PBEsol run on Ba-Pd-Pt compound BaPdPt₂ (R3̄m) finished: shear modulus μ = 52 GPa, Young's modulus of elasticity = 138 GPa
r2SCAN run on Sc-Ag-Hg compound Sc₅AgHg₂ (I4/mcm) finished: calculated density = 6.98 g/cm³, energy relative to competing phases = 88 meV/atom, cohesive energy = 3.29 eV atom⁻¹, DOS(EF) = 1.02 per eV per atom
HSE06 run on RbGeON (Ima2) finished: calculated minimum direct band gap = 3.87 eV, calculated band gap including spin-orbit coupling = 3.84 eV, calculated density = 4.88 g/cm³, energy relative to competing phases = 134 meV/atom
r2SCAN run on magnesium scandium nitride Mg₃Sc₄N₆ (R3̄m), neutral vacant nitrogen site finished: change in net magnetic moment per vacancy = 0.00 μB
HSE06 run on CsBe₆Si₉P₁₅ (C2/m) finished: calculated energy gap = 1.07 eV
mBJ run on Tb2CdS4 (Pnma) (remark: 4f levels left out) finished: calculated difference between the lowest direct gap and the fundamental band gap in mBJ = 0.00 eV
r2SCAN+rVV10 run on InSbO₂F₄ (P2₁/c) finished: calculated energy gap = 2.43 eV
r2SCAN+rVV10 run on actinium magnesium zirconium telluride Ac₂MgZrTe₆ (P2₁/c), (010) surface finished: γ_surf = 0.60 J/m^2